Computed values

1. Nb4Co3Ir [I4/mmm], -1.5% uniaxial strain along [110]: DFT (r2SCAN) average volume per atom 14.4 Å³ per atom
2. Pd1 Sc5 [No. 12]: PET-MAD-S 1.6 (machine-learned potential) average volume per atom 22.6 Å³ per atom